DFT results

the indium aluminum antimonide InAlSb2 [R3m] (on the lattice of InGaSb2) was studied in SevenNet-l3i5 (machine-learned potential), where its lowest zone-centre optic mode frequency (negative when imaginary) equals 25.09 1/cm.

Within r²SCAN+D3(BJ), TiZr2S6 [C2/m] is found to have a cell volume per atom of 21.6 Å3/atom.

intermetallic Ir2PtNi [Pmmm] was studied in HSE06, where its Fermi velocity averaged over the Fermi surface equals 6.412 10⁵ m/s.

the sodium rubidium selenide NaRbSe [P4/nmm] was studied in PBEsol, where its electron effective mass equals 0.25 mₑ.

K2Na2MgZn3P4 [Fmm2] (+3% uniaxial strain along [100]) was studied in DD-RSH-CAM, where its calculated electronic band gap equals 1.77 eV.

the zirconium niobium carbide ZrNb2C2 [R-3m] was studied in PBEsol+DMFT, where its largest local d moment surviving at long times in the paramagnet equals 0.000 μ_B, its max. instantaneous d moment equals 1.667 μ_B and its mass enhancement m*/m equals 1.057.

the zinc rhodium fluoride ZnRhF6 [R-3] was studied in HSE06, where its cell volume per atom equals 13.0 Å3/atom.

Within r2SCAN, Ba2CaO3 [C2/c] (+3.6% shear strain between [001] and [010]) is found to have a strain energy of 2.082 meV atom⁻¹ and a shearing stress of 0.908 GPa.